With r2SCAN, we obtain for Hf0.5Zr0.5O2 in the monoclinic P21/c phase, anion-doped with Se on 1.56% of anion sites (no applied stress, one SQS realization with cell contents Hf16Zr16O63Se) (remark: not checked against measurements) an energy relative to the polar orthorhombic Pca2_1 phase of -58.5 meV per formula unit.
With PBEsol on r2SCAN+rVV10 geometries, we obtain for a shorted capacitor of polar (Pca21) Hf0.5Zr0.5O2 (001) between Rh(110) electrodes (8 cation planes thick, ordered alloy, fcc Rh strained to fit the film, abrupt single-domain model, polarization counted from cubic fluorite) (remark: not checked against measurements) a through-thickness electric field in the film (positive along P, negative against it) of 2.2 MV/cm.
With r2SCAN+rVV10, we obtain for t-KNbO3(001) (space group P4mm) between TiN(001) electrodes in short circuit (16 cation planes thick, ending in NbO2 below and KO above, rock-salt TiN strained to fit the film, started as one domain, polarized away from the top interface, planes counted from the interface that the polarization points away from) (remark: not checked against measurements; the electrode is strained by up to 6.0%) a cation ⟨q_Bader⟩ in cation layer 13 of 0.83 e, a cation ⟨q_Bader⟩ in cation layer 14 of 2.81 e, a cation ⟨q_Bader⟩ in cation layer 15 of 0.83 e and a cation ⟨q_Bader⟩ in cation layer 16 of 2.39 e.
Calculations on the reaction CHCCHCC* → CHCCCC* + H* on Al/Ru-terminated RuAl(110) with r2SCAN+rVV10//rev-vdW-DF2 (remark: the same calculation in rev-vdW-DF2 missed its lab check; the slab's lower magnetic state isn't used) yield an activation energy (E_a) relative to the adsorbed reactant state of 1.49 eV.
With LAK on r2SCAN geometries, we obtain for 4H-SiC (P63mc) with Tl on 6.25% of the Si sites (3.0×10²¹ cm⁻³) (periodic array of neutral dopants, site beside 4 C (hexagonal), at the undoped r2SCAN lattice, site symmetry 3m, no spin-orbit coupling) (remark: not checked against measurements; another form is close in energy, and other methods may prefer it; its carriers are neither clearly free nor bound; the conduction band edge is ill-defined) a shift on doping of the fourth-lowest level into which the conduction band edge splits (minority spin) of 0.711 eV and a spectral weight of the fourth-lowest level into which the conduction band edge splits (minority spin) of 9 %.
With r2SCAN, we obtain for BP (F-43m) with Ge on 3.12% of the P sites (1.3×10²¹ cm⁻³) (periodic array of neutral dopants, at the undoped r2SCAN lattice, no spin-orbit coupling) (remark: not checked against measurements) a shift of the valence band maximum on doping, referenced to the host atomic cores of 0.195 eV, a Bloch spectral weight of the VB edge of 92 %, a fraction of the valence band edge state on germanium of 5.6 %, an E_C(doped) − E_C(undoped) with the host cores aligned of 0.078 eV, a retained spectral weight at the conduction band minimum (CBM) of 98 % and a Ge share of the CB edge of 1.0 %.
With HSE06 on r2SCAN+rVV10 geometries, we obtain for Hf0.5Zr0.5O2:(Ba,Nb) in the polar Pca2₁ phase, on 6.25% and 12.5% of cation sites respectively (zero pressure, single Hf13Zr13Nb4Ba2O64 SQS realization, uniform (no nucleation or domain walls) switching through the tetragonal phase) (remark: not checked against measurements) an energy barrier for polarization reversal of 29.7 meV per formula unit.
Calculations on an ordered monolayer of the thiol C12H10S (R-SH → RS* + ½ H2, R = biphenyl-4-yl) on clean cobalt (0001) surface (molecules packed at 3.81 per nm², 2 to a cell) with BEEF-vdW on rev-vdW-DF2 geometries (remark: not checked against measurements; uncertain by about 0.2 μB) yield a Δμ_spin of the ferromagnetic slab (coated − uncoated) of -0.5 μB per molecule.
Calculations on the complex formed by a N-on-O substitution and a Ca-on-Hf substitution (N_{O}–Ca_{Hf}) in monoclinic HfO2 in P2_1/c, #14 (charge -2, spin 1/2, on the O site with 4 Hf at a mean 2.20 Å, about C1 symmetry, nucleus: Hf with 6 O at 2.04 to 2.30 Å and 1 N at 2.14 Å, 2.14 Å from the atom with the most spin) with HSE06 yield a Voronoi atomic spin population ρ of -0.004 electrons, a s-projected spin magnetization within the atom's PAW sphere of -0.001 electrons, an atomic p spin population ρ_p (PAW sphere) of -0.001 electrons and a d contribution to the site's PAW-sphere spin magnetisation of -0.004 electrons.
With HISS + one-dimensional multiphonon theory with HSE06 coupling, we obtain for N on O's site in cubic Sc2O3 in Ia-3 (net spin 0 μB at charge +1 and 1 μB at charge 0) (remark: a lower electronic state was found; the carrier changes its orbital on the way; one vibration describes it poorly; near or past the s-wave limit, so it only shows fast capture; such values missed their lab check badly, and real capture can be far faster) a σ_p(T = 300 K) for direct multiphonon capture of a hole at a defect of charge 0 of 2.3e-14 cm².
With r2SCAN, we obtain for an O vacancy near the interface of amorphous HfO2 on amorphous Al2O3 (0.9 Å into the amorphous HfO2 from interface 1, at a site bonded to 1 Al + 2 Hf) (remark: one site in one model; the defect moves or rebonds away from this site; not converged with the cell's size; a lower structure may be missing; the same calculation in HSE06 missed its lab check) an ε(+2/0) − E_VBM, a-HfO2 of 3.28 eV.
With r2SCAN+rVV10, we obtain for the removal of one surface atom as H2O(g) on initially bare rutile SnO2(110), after adsorbing 7.0 HF per nm² (1.29 nm² cell) (remark: not checked against measurements; an upper bound; sensitive to the slab's thickness) an energy required for removal at the least strongly held site found, any ligands being taken from the surface of 0.95 eV.
Calculations on diffusion of interstitial Sb in hexagonal TaN in P-6m2, #187 with optB86b-vdW on r2SCAN geometries (remark: not checked against measurements) yield a barrier to migration parallel to the (001) plane of 4.72 eV, an upper bound on the migration barrier for three-dimensional diffusion of 6.06 eV, a transition-state solution energy of Sb, highest saddle, vs. elemental bulk Sb of 18.98 eV, an energy cost of the true interstitial over the most stable form, where it replaces a host atom on its site of 2.95 eV and a migration barrier for purely interstitial diffusion, without occupying a host lattice site of 2.31 eV.
With G0W0@ωB97X-D3(BJ)//ωB97X-D3(BJ), we obtain for gaseous SbMe3 (name: trimethylantimony) (remark: not checked against measurements) an IE of occupied level 8, numbered from the top with degenerate levels merged of 22.9 eV.
With PBEsol (partly with r2SCAN force constants) + T-matrix, we obtain for a Li-on-Ga substitution (Li_{Ga}) in beta-Ga2O3 (tetrahedrally coordinated Ga site, charge state -2) (remark: not checked against measurements; the defect's scattering is probably a little low; a charged defect's resonance can depend on the cell's size; the change in the bonds probably reaches beyond the atoms calculated) a lowest-lying phonon scattering resonance frequency, phase-shift derived, sharp or broad of 5.1 THz.
Calculations on the (41-52) twin boundary in WC-type WC with PBEsol+SOC + Landauer transport (remark: the same calculation in r2SCAN missed its lab check on pure metals' clean boundaries) yield a RA product of 7.58 fΩ m², an average reflection probability R of 67.7 % and a specific Landauer conductance (per unit area) of 0.08934 ×10¹⁵ S/m².
With PBE0-D3(BJ)/SMD//B3LYP-D4, we obtain for the aqueous cleavage of the Si-N bond of SiF3-N(SiH3)2 (a cluster model of silicon nitride) by acetic acid (3 further explicit waters, etchant at 1 mol/L, associative path) (remark: this method missed its lab check; in ωB97M-V/SMD it lies below a neighboring minimum, so is no barrier from that side) a TS2 free energy referenced to the free reactants (H-transfer step, T = 25 °C) of 8.2 kJ/mol.
With r2SCAN+rVV10, we obtain for an α-In2Se3-type monolayer of AlGaS2Se (S-Al-Se-Ga-S from the bottom) (the polar form is the one with its fourfold metal below, lowest form kept from a search in a 1×1 cell, on the polar form's lattice, space group P3m1) (remark: not checked against measurements; only roughly relaxed, and may have returned to the polar or another known form) a total energy referenced to the polar state of -343.00 meV per 5-atom cell, a magnitude of the dipole potential step across it of 1.81 V and a distance between the top and bottom atomic planes of 6.01 angstrom.
Calculations on wurtzite GaN with 8.33% Li and 16.7% Ti on the cation sublattice (no applied stress, one SQS realization with cell contents Ga36Ti8Li4N48) with PBEsol (remark: the same calculation in r2SCAN+rVV10 missed its lab check) yield a high-frequency relative permittivity ε_∞ perpendicular to c of 6.43 and an electronic contribution-only relative permittivity ε_∞,33, 3 ∥ c of 6.67.
With r2SCAN+rVV10, we obtain for the reaction O-Mn(C5H5)* + HCOOH → O-Mn(O2CH)* + CpH (co-reactant's ligand exchange; following O-H* + MnCp2 → O-Mn(C5H5)* + CpH; the grafted Mn is bonded to one O and one OH of the surface) on α-cristobalite SiO2(101) with single silanols (one OH per surface Si) at 4.9 per nm² (1.63 nm² surface cell) (remark: not checked against measurements; the reference surface isn't in its lowest form; the reference surface relaxed to a lower form; the surface rearranged as it relaxed) a ΔE_ads before reaction (negative if bound) of -1.05 eV, a reaction energy from separated reactants to separated products of -0.48 eV, a reaction energy at the most stable site found, from separated reactants to separated products of -0.60 eV, a ΔE_rxn from the separated reactants to the adsorbed products, prior to desorption of -1.21 eV and a desorption energy of the gas-phase product of 0.73 eV.
Calculations on an In atom (bonded to 5 O at 2.07 to 2.23 Å) in am-In2O3 (non-defective cell, melt-quench realization 6) with r2SCAN (remark: such values missed their lab check, which had only other elements; a learned potential made the glass; the sign means little, as η is near 1) yield a ¹¹⁵In quadrupolar coupling constant C_Q of 228 MHz and a η_Q of 0.91.
With r2SCAN, we obtain for an Ir-on-Ge substitution (Ir_{Ge}) in tetragonal GeO2 (charge-state-specific ground-state geometry) (remark: not checked against measurements) a trap level E_t − E_v (+1/0) of 0.85 eV, a pressure coefficient of the (+1/0) charge transition level with respect to the valence band edge of 1 meV/GPa and a pressure coefficient of E_C − ε(+1/0) of 50 meV/GPa.
With harmonic transition-state theory on rev-vdW-DF2, we obtain for the reaction O2* → 2 O* on Rh(211) precovered with 1.7 (MeCp) per nm² (1.78 nm² cell) (remark: this method missed its lab check on clean surfaces' barriers; the layer rearranges into a lower form than its reference; it may split as it lands; the layer has a lower arrangement that the search missed; counts from the reactant's rearranged layer; the top may be too high, as its layer is in a higher form than the reactant's) a log10 of the rate constant of the forward reaction in s⁻¹ at 200 °C of 11.2, a log10 of the rate constant of the forward reaction in s⁻¹ at 300 °C of 11.5 and a log10 of the rate constant of the forward reaction in s⁻¹ at 400 °C of 11.8.
Calculations on a free-standing (110) slab, 3.11 nm thick, of tetragonal Al2Cu in I4/mcm, #140 (29-atomic-layer slab with two Al-terminated surfaces, each cleaved 1.35 Å above the underlying Al layer, top side carrying an ordered O adlayer of 4.9 × 10¹⁴ atoms/cm²) with RPBE on rescaled r2SCAN geometries (remark: this method missed its lab check on elements' work functions) yield a work function Φ averaged over both faces of 4.24 eV.